Simulation summary

With RPBE on rescaled r²SCAN geometries, we obtain for an isolated 2.84 nm thick (111) slab of ScAl2 [Fd-3m, cubic] (25 atomic layers thick, terminated on each side by Al 1.64 Å above the next Sc plane before relaxation, current in the [1-21] direction at 300 K) (remark: not checked against measurements) a ballistic conductance per width of 15.2 G₀/nm, a ballistic conductance per cross-sectional area of 0.410 ×10¹⁵ S/m², a ratio to the bulk's ballistic conductance per area of 0.766 and a ratio to the bulk's conductivity (at the same constant relaxation time) of 0.633.